DFT results

[LAK on r2SCAN geometries] amorphous InGaZnO4, O atom (bonded to 2 In and 2 Zn; 3.88 Å from the defect) at an O vacancy (charge +2; the missing O was bonded to 1 In, 1 Ga and 1 Zn; nearest metals Ga at 2.3 Å, In at 2.5 Å, Zn at 2.7 Å, Ga at 2.7 Å and Ga at 3.2 Å) (remark: such values missed their lab check; a learned potential made the glass): ¹⁷O quadrupolar coupling constant C_Q = -1.59 MHz
[HSE06 on r2SCAN geometries] amorphous In-Ga-Zn oxide (In:Ga:Zn = 1:3:6), O atom (bonded to 1 Ga and 2 Zn; 2.80 Å from the defect) at an O vacancy (charge +2; the missing O was bonded to 1 Ga and 3 Zn; nearest metals Zn at 1.9 Å, Zn at 2.4 Å, Ga at 2.8 Å, Zn at 3.0 Å and Zn at 3.1 Å) (remark: such values missed their lab check; a learned potential made the glass): ¹⁷O quadrupolar coupling constant C_Q = 4.53 MHz
[LAK on r2SCAN geometries] amorphous indium gallium zinc oxide with an atomic ratio of In:Ga:Zn = 2:1:3, O atom (bonded to 2 In and 1 Ga; 3.87 Å from the defect) at interstitial H (charge +1; as a hydroxyl; nearest metals Zn at 2.3 Å, Zn at 2.3 Å, Zn at 2.7 Å, Zn at 2.7 Å and Ga at 2.8 Å) (remark: such values missed their lab check; a learned potential made the glass): ¹⁷O quadrupolar coupling constant C_Q = 5.22 MHz
[HSE06 on r2SCAN geometries] amorphous indium gallium zinc oxide with an atomic ratio of In:Ga:Zn = 1:2:1, O atom (bonded to 1 In, 1 Ga and 1 Zn; 3.32 Å from the defect) at interstitial H (charge +1; as a hydroxyl; nearest metals Ga at 2.3 Å, Zn at 2.4 Å, Ga at 2.5 Å, Zn at 2.7 Å and Ga at 2.9 Å) (remark: such values missed their lab check; a learned potential made the glass): ¹⁷O quadrupolar coupling constant C_Q = 4.81 MHz
[HSE06 on r2SCAN geometries] amorphous In-Zn oxide (In:Zn = 2:1), O atom (bonded to 3 In and 1 Zn; to 2 In and 2 Zn without the defect; 2.85 Å from the defect) at an O vacancy holding two H (charge 0; as two H on metals; the missing O was bonded to 2 In and 2 Zn; nearest metals In at 2.1 Å, Zn at 2.2 Å, Zn at 2.3 Å, In at 2.3 Å and Zn at 3.3 Å) (remark: such values missed their lab check; a learned potential made the glass): ¹⁷O quadrupolar coupling constant C_Q = 3.14 MHz
[LAK on r2SCAN geometries] amorphous indium gallium zinc oxide with an atomic ratio of In:Ga:Zn = 3:1:2, O atom (bonded to 2 In, 1 Ga and 1 Zn at 1.86 to 2.30 Å), sample 7, generated by quenching, no defect introduced (remark: such values missed their lab check; a learned potential made the glass): ¹⁷O quadrupolar coupling constant C_Q = 2.55 MHz
[r2SCAN meta-GGA] amorphous In-Ga-Zn oxide (In:Ga:Zn = 1:3:2), O atom (bonded to 1 In and 2 Ga; 2.75 Å from the defect) at an O vacancy holding two H (charge 0; as two H on metals; the missing O was bonded to 2 Ga and 1 Zn; nearest metals Ga at 1.7 Å, Zn at 2.0 Å, Ga at 2.0 Å, Ga at 3.1 Å and In at 3.4 Å) (remark: such values missed their lab check; a learned potential made the glass): ¹⁷O quadrupolar coupling constant C_Q = 5.08 MHz, EFG tensor asymmetry = 0.46
[LAK on r2SCAN geometries] amorphous In-Ga-Zn oxide (In:Ga:Zn = 4:1:1), O atom (bonded to 2 In and 1 Ga; to 3 In and 1 Ga without the defect; 2.18 Å from the defect) at an O vacancy holding one H (charge +1; as H on metal; the missing O was bonded to 2 In, 1 Ga and 1 Zn; nearest metals In at 2.1 Å, Ga at 2.1 Å, In at 2.2 Å, Zn at 2.4 Å and Zn at 3.4 Å) (remark: such values missed their lab check; a learned potential made the glass): ¹⁷O quadrupolar coupling constant C_Q = 4.14 MHz